DFT results

* La2Pd2O5 (No. 84), at 600 K: DFT-r2SCAN lattice component of thermal conductivity (κ_l) 4.1 W m-1 K-1, monoisotopic lattice thermal conductivity 4.2 W m-1 K-1, lattice thermal conductivity at a crystallite size of 100 nm 3.0 W m-1 K-1, thermal diffusivity of the lattice 1.5 mm²/s, ρc_v 2.79 MJ/(m³ K), C_v-weighted anharmonic phonon linewidth as % of frequency 2.4
* pyrochlore samarium stannate, at 300 K: DFT-r2SCAN wavenumber below which modes carry 50% of the heat in a polycrystal with 100 nm grains 68 1/cm, wavenumber below which modes carry 90% of the heat in a polycrystal with 100 nm grains 237 1/cm
* Ba3Sc2O6 (No. 139), mobile electrons: HSE06 + spin-orbit coupling thermopower at 600 K for a doping level of 1e+18 cm⁻³ -599 uV/K, thermopower at 600 K for a doping level of 1e+19 cm⁻³ -400 uV/K, thermopower at 600 K for a doping level of 1e+20 cm⁻³ -203 uV/K, thermopower at 600 K for a doping level of 1e+21 cm⁻³ -40 uV/K
* Heusler Co2NbAl: DFT-PBEsol bulk resistivity at room temperature 32 uOhm cm
* SrAuO2 (No. 12), at 300 K: DFT-r2SCAN cubic anharmonic force as a percentage of the harmonic force at classical thermal displacements 19, percentage share of four-phonon interactions in the scattering of heat-conducting phonons 8, wave-like tunneling share of κ_L in percent 3
* MgTi2O2(PO4)2 (P21/c), at 300 K: DFT-r2SCAN median mean free path of heat carriers 28 nm, median speed of heat-carrying phonons 3.7 km s⁻¹, median phonon lifetime (heat-carrying modes) 6.7 ps
* Y2Ga3Si (Pmm2): DFT-r2SCAN temperature coefficient of resistivity at 300 K 0.35 % per K, resistivity ρ at T = 77 K 6.6 uOhm cm, resistivity of a 8 nm nanowire along the most favorable of the three axes at 300 K 42 uOhm cm, current-weighted electron mean free path at 300 K 6.1 nm, Drude momentum relaxation time at 300 K 8.5 fs, κ_e (Wiedemann–Franz, 300 K) 21 W m-1 K-1
* A-type promethium oxide, at 600 K: DFT-r2SCAN phonon thermal conductivity in the a direction inside one 100 nm grain 2.5 W m-1 K-1, lattice thermal conductivity along the b axis within a single 100 nm grain 2.5 W m-1 K-1, lattice thermal conductivity κ_L of an individual 100 nm crystallite along the c axis 2.2 W m-1 K-1
* BeSnN2 (No. 122): DFT-r2SCAN single-axis rms displacement u_rms (Be, 0 K) 0.060 Å, single-axis rms displacement u_rms (Sn, 0 K) 0.031 Å, single-axis rms displacement u_rms (N, 0 K) 0.050 Å
* CaRhO3 (Cmcm): DFT-r2SCAN average Ca vibrational frequency ω_av 221 1/cm, average Rh vibrational frequency ω_av 253 1/cm, average O vibrational frequency ω_av 435 1/cm
* EuTiO3Cl (No. 12), at 300 K: DFT-r2SCAN lattice component of thermal conductivity (κ_l) 3.6 W m-1 K-1, monoisotopic lattice thermal conductivity 3.7 W m-1 K-1, lattice thermal conductivity at a crystallite size of 100 nm 2.8 W m-1 K-1, thermal diffusivity of the lattice 1.7 mm²/s, ρc_v 2.18 MJ/(m³ K), C_v-weighted anharmonic phonon linewidth as % of frequency 2.9
* Ba2NiSi3 (P-62m): DFT-r2SCAN bulk resistivity at room temperature 53 uOhm cm
* Nd2MgTiO6 (P21/c): DFT-r2SCAN (remark: 4f levels left out) calculated minimum direct band gap 3.89 eV
* AgScTe2 (No. 160): r²SCAN+rVV10 and r²SCAN highest thickness-shear piezoelectric coupling K² 2.1 %, maximum e_31,f 0.39 C m⁻², energy-harvesting figure of merit FOM_max 0.81 GPa
* Zn4(P2S6)3 (C2/m): r²SCAN + spin-orbit coupling relaxation-time-normalized electrical conductivity of the undoped crystal at 900 K 3e-05 ×10¹⁸ per Ω m s
* AgZrF5 (No. 71), hole transport: r²SCAN + spin-orbit coupling thermopower at 600 K for a doping level of 1e+18 cm⁻³ 809 uV/K, thermopower at 600 K for a doping level of 1e+19 cm⁻³ 611 uV/K, thermopower at 600 K for a doping level of 1e+20 cm⁻³ 412 uV/K, thermopower at 600 K for a doping level of 1e+21 cm⁻³ 212 uV/K